Simulation summary

We ran r²SCAN on HfTa3C4 (Pm-3m) and found that its bulk modulus K is 316 GPa. When InYBa2Te5 (Cmc21) is calculated with r2SCAN+rVV10, the mass density is 5.68 g/cm³, the decomposition energy (negative if stable) is -10 meV/atom and the energy of cohesion is 4.23 eV atom⁻¹. We ran HSE06+D3 on Bi14Te13S8 (R3) and found that its calculated band gap is 0.5 eV. We ran the study of a defect (r2SCAN, against HSE06's band edges) on Cu_i in y-YPS and found that its E_f(defect) at EF = (EV + EC)/2 for the most favorable chemical potentials is 1.75 eV and its interstitial formation energy at mid-gap (elemental reference) is 1.75 eV. We ran r²SCAN on Pt2BiTe3 (P-3m1) and found that its E_form is -0.4 eV atom⁻¹. When SmSb3Se6 (P21/m) is calculated with HSE06 (remark: 4f levels left out), the calculated band gap is 1.1 eV. When the (011) surface of Sc6MgRu5 (Immm) is calculated with r²SCAN, the surface energy is 1.6 J/m^2. We ran r2SCAN+rVV10 on the (001) surface of Cu4Zn5 (P4/mmm) and found that its workfunction is 4.3 eV. When Ca2W2N5 (C2/m) is calculated with r²SCAN, the G is 53 GPa and the Young's modulus E is 141 GPa. When V7RhAg8F48 (R-3) is calculated with r2SCANh, the calculated band gap is 0.8 eV. When In2Li7 (P-3m1) is calculated with r²SCAN, the total magnetic moment per atom is 0.0 μB/atom. We ran r2SCAN+rVV10 on a Pt4Ba3Sb4(114) slab (Immm) and found that its workfunction is 3.7 eV. When Be3Ni4Ge (P4/mmm) is calculated with r2SCAN+rVV10, the bulk modulus K is 200 GPa. When the (11-20) surface of SrAl2Sb2O7 (R32) is calculated with r2SCAN+rVV10, the IE (semilocal DFT) is 6.32 eV and the electron affinity χ from a semilocal functional is 2.68 eV. When Ra4Ti3O10 (Fmm2) is calculated with the study of doping limits (r2SCAN, against HSE06's band edges), the n-type Fermi-level pinning position below the conduction band edge is -0.18 eV and the p-type doping limit relative to the valence band maximum is 1.20 eV. We ran r²SCAN on FeBiBa4O8 (Cmmm) and found that its bulk modulus K is 100 GPa. We ran r2SCAN+rVV10 on a neutral Se vacancy in In2GeSe4 (I222) and found that its change in total supercell magnetisation on introducing a vacancy is 0.00 μ_B. We ran HSE06 on Sr8Al12PoO24Se (P-43m) and found that its E_form is -3.1 eV atom⁻¹. When the (201) surface of In4Se3S2 (C2/m) is calculated with r2SCAN+rVV10 (remark: perhaps lowered by a distortion), the surface energy is 0.3 J/m^2. When InAsO3 (R3m) is calculated with HSE06, the total magnetic moment per atom is 0.0 μB/atom. When AuTa (P4/mmm) is calculated with r²SCAN, the bulk modulus K is 213 GPa. We ran r²SCAN on TiHf2O6 (P42/mnm) (species: O2) and found that its energy required to liberate one O2 molecule is 8.24 eV per molecule and its first-stage gravimetric O2 release capacity is 1.4 %. When a lithium indate(103) slab (I41/amd) is calculated with r²SCAN, the surface energy is 1.1 J/m^2. We ran a fit to the RPA's screening (on r2SCAN's bands) on Ge3F8 (P21/c) and found that its range-separation parameter is 1.35 Å⁻¹.